Simulation summary

crystal & space group & case & functional & remark & result \\
\hline
Ru & P63/mmc & Mg on Ru's site at the prismatic ⟨a⟩ edge dislocation, Burgers vector 1/3⟨11-20⟩, line along [0001], glide plane (1-100), one defect per 8.5 Å of line & GGA-PBEsol & the same calculation in r2SCAN missed its lab check in other metals & segregation energy to the dislocation, sign chosen so that positive means attraction 1.89 eV \\
clean tungsten (110) surface & - & reaction Zr(NMe2)4 → C8H23N4Zr* + H* (by C-H scission; Zr(NMe2)4 = tetrakis(dimethylamido)zirconium) at a full inhibitor layer of (dimethylamino)trimethylsilane (bound by SiMe3(NMe2) → SiC5H14N* + ½ H2; 2.0 per nm²), less one molecule per cell,, simulation cell cross-section 1.48 nm² & r2SCAN+rVV10 & not checked against measurements; other bonds change too & apparent activation energy relative to the separated reactants -1.83 eV; ΔE‡ (from the adsorbed state) 0.50 eV; inhibitor-induced shift in transition-state energy (inhibited minus uninhibited surface, each at its best site) 1.95 eV; ΔE_r for forming the adsorbed products from the non-interacting reactants -3.17 eV \\
loss of one O atom from adsorbed WO2I2 to the surface, forming WOI2* and O*, on Si-terminated WSi2(112) in the tetragonal phase & - & - & optB88-vdW//rev-vdW-DF2 & this method puts whole depositions too far uphill; the surface itself rearranges & ΔE of reaction with adsorbates at infinite separation -0.19 eV \\
missing oxygen atom in amorphous In-Ga-Zn oxide with In, Ga and Zn in the atomic ratio 1:3:6 & - & mean over samples & DD-PBE0 + transition-state theory with r2SCAN prefactors & a learned potential made the glass; not checked against measurements & log10 of the defect diffusion coefficient in cm²/s at 100 °C, with the Fermi level at the CBM and trapping at charge 0 -35.2; log10 of the defect diffusion coefficient in cm²/s at 200 °C, with the Fermi level at the CBM and trapping at charge 0 -27.9; log10 of the defect diffusion coefficient in cm²/s at 300 °C, with the Fermi level at the CBM and trapping at charge 0 -23.1; log10 of the defect diffusion coefficient in cm²/s at 400 °C, with the Fermi level at the CBM and trapping at charge 0 -19.8 \\
gaseous IF4 & - & name: iodine tetrafluoride & binary-encounter-Bethe (BEB) theory on Hartree-Fock orbitals with an ωB97M-V threshold & not checked against measurements & total electron-impact ionization cross section Q_ion(100 eV) 7.13 Å²; total electron-impact ionization cross section Q_ion(200 eV) 6.58 Å²; total electron-impact ionization cross section Q_ion(500 eV) 4.36 Å²; total electron-impact ionization cross section Q_ion(1000 eV) 2.78 Å² \\
isolated system of one neutral nickel atom and one neutral antimony atom & - & zero of energy at infinitely separated atoms, lowest electronic state obtained & scalar-relativistic Hartree-Fock & not checked against measurements & pair potential V(r) at r = 0.3 Å 8869.0 eV; pair potential V(r) at r = 0.35 Å 5970.6 eV; pair potential V(r) at r = 0.4 Å 4175.3 eV; pair potential V(r) at r = 0.45 Å 3004.6 eV; pair potential V(r) at r = 0.5 Å 2145.8 eV; pair potential V(r) at r = 0.6 Å 1145.7 eV \\
amorphous HfO2 between TaN(001) electrodes & - & O atom (bonded to 3 Hf at 1.99 to 2.52 Å; 4.1 Å into the amorphous HfO2 from the electrode's outer plane) in a stack & r2SCAN ΔSCF & atoms' shifts narrowly missed their lab check; one small model of the interface; the shift's zero is unsure by a few tenths of an eV & O 1s XPS chemical shift referenced to the average binding energy of amorphous HfO2 sites 3 to 5.5 Å from the metal -0.28 eV \\
amorphous InGaZnO4 & - & Ga atom (bonded to 4 O; 3.19 Å from the defect) at interstitial H (charge -1; as H on metal; nearest metals Zn at 1.7 Å, Ga at 1.7 Å, Zn at 2.7 Å, Ga at 3.2 Å and Ga at 3.2 Å) & HSE06 on r2SCAN geometries & such values missed their lab check; a learned potential made the glass; usually not the lowest form at this charge; the sign means little, as η is near 1 & gallium-71 quadrupolar coupling C_Q 10.9 MHz \\
Ce-substituted HfO2 (monoclinic, P21/c) with a Ce cation fraction of 12.5% & - & cell and ions relaxed to zero stress, single Hf28Ce4O64 SQS cell & HSE & not checked against measurements & ⟨ε_∞⟩ 4.40 \\
M-phase (P21/c) ZrO2 (011) film with 8 layers of metal ions and vacuum on both sides & - & each surface carrying 1 added HF per 38 Å² & LDA on r2SCAN+rVV10 geometries & not checked against measurements & specific surface energy (mean of both faces, relative to the crystal and free HF at 0 K) 0.49 J/m^2; E_form from bulk monoclinic P21/c and free molecular HF at 0 K 143.9 meV per cation; reaction energy per HF taken up by the bare film (negative if exothermic) -2.848 eV \\
MoSi2/TaN/MoSi2 heterostructure with C11b (110) leads and a rocksalt (111) spacer that is Ta-terminated and 11 atomic planes thick & - & stack listed bottom to top, 3:7:3 surface unit cells, maximum strain 3.3%, twist between close-packed rows of successive crystals 19° then 19° & LAK + Landauer transport & the same calculation in r2SCAN missed its lab check on sharp joins of pure metals; an idealized interface; sensitive to the cell, as the crystal has few channels; a lower structure may exist & area-normalized resistance 15.7 fΩ m²; mean reflection coefficient for electrons 62.7 %; Landauer conductance per unit cross-sectional area 0.04002 ×10¹⁵ S/m² \\
pristine (111) face of Cu2O & - & ordered monolayer of the thiol C6H6S (R-SH → RS* + H*, R = phenyl, H* on a surface anion), packing density 3.23 molecules/nm², 1 per supercell & optB88-vdW on rev-vdW-DF2 geometries & this kind of calculation missed its lab check; such changes were mostly too negative; a non-stoichiometric surface may be more stable; includes a rearrangement of the surface & vacuum level shift ΔE_vac on coating, excluding band bending -1.24 eV \\